Simulation summary

With HSE06 on r²SCAN geometries, we obtain for an O atom (bonded to 2 In, 1 Ga and 1 Zn; 2.70 Å from the defect) at an O vacancy holding one H (charge -1; as H on metal; the missing O was bonded to 2 Ga and 2 Zn; nearest metals Zn at 1.3 Å, Zn at 1.6 Å, Ga at 2.3 Å, In at 2.8 Å and Ga at 3.2 Å) in a-InGaZnO4 (cooling rate 3 K/ps) (remark: such values missed their lab check; a learned potential made the glass; it may ionize in a larger cell; metals trap two of the electrons, and in HSE06 such forms are almost never as stable as charge +1) a quadrupole coupling C_Q of ¹⁷O of 4.02 MHz.

Calculations on HfI4 adsorbed on OH-terminated amorphous SiO2 (4.1 OH nm⁻²) (0.69 intact molecules per nm²) with HSE06-D3//r²SCAN+rVV10 (remark: the same calculation in r2SCAN+rVV10 missed its lab check; one small patch, and a learned potential made the glass; the surface is metastable, as it has a lower form) yield an adsorption energy (negative if bound) of -1.65 eV.